compound	symmetry	functional	result
rhombohedral Y$_2$Mn$_3$Al	R$\bar{3}$m, rhombohedral	r2SCAN meta-GGA	bulk resistivity times mean free path along the axis where the product is largest 38.1 ×10⁻¹⁶ Ω m²
orthorhombic MgFeB$_4$	Cmmm, orthorhombic	r2SCAN meta-GGA	mean atomic volume 8.5 A^3/atom
NdAg2In	Fm-3m	r2SCAN meta-GGA	average Bader charge of Nd 1.47 e; average Bader charge of Ag -0.67 e; average Bader charge of In -0.13 e
monoclinic Rb$_4$MoF$_{10}$	Cm, monoclinic	r2SCAN meta-GGA	nearest-neighbour Mo–F distance 1.90 Å; nearest-neighbour Rb–F distance 2.60 Å
CuIn3	P21/m	r2SCAN meta-GGA	bare intraband plasma frequency ħω_p 7.82 eV; smallest principal Drude plasma energy ħω_p 6.76 eV; lowest plasmon energy ħω_pl 11.58 eV; −ε′/ε″ (633 nm) 1.4; opaque-surface solar absorptance α$_{sol}$ 16 %; daylight transmittance of a 10 nm film 12 %
Ba3Rh4Cu2	C2/m	r2SCAN meta-GGA	magnetic moment 0.00 μ_B/atom
monoclinic Ag$_2$ZnAl	Cm, monoclinic	r2SCAN meta-GGA	Im ε$_{inter}$ at ħω = 3 eV 13; Im ε$_{inter}$ at ħω = 5 eV 3.2
LaAg2In2	I4/mmm	r2SCAN meta-GGA	Fermi-level DOS projected onto La 5d orbitals (per eV per La atom) 1.02; Fermi-level DOS projected onto La 4f orbitals (per eV per La atom) 0.11; Fermi-level DOS projected onto Ag 4d orbitals (per eV per Ag atom) 0.063; Fermi-level DOS projected onto In 5s orbitals (per eV per In atom) 0.044; Fermi-level DOS projected onto In 5p orbitals (per eV per In atom) 0.49